## Sc2TaAlC2 in P63/mmc, interstitial He
DFT-r2SCAN results
binding energy Eb of one inserted He atom: -1.21 eV
relaxation volume of one He interstitial: 4.8 Å^3
net cell magnetic moment change ΔM for one added He atom: 0.00 Bohr magnetons

## CaNb2O4 in Cmm2, interstitial He
DFT-PBEsol results
binding energy Eb of one inserted He atom: -0.49 eV
relaxation volume of one He interstitial: 2.0 Å^3
net cell magnetic moment change ΔM for one added He atom: 0.00 Bohr magnetons